DFT results

With rev-vdW-DF2, we obtain for AlCl3 on unpassivated, bare Pt(111) (coverage 0.94 × 10¹⁴ cm⁻², molecular state) a shortest interfacial Al-Pt bond, adsorbate Al to substrate Pt of 2.41 angstrom.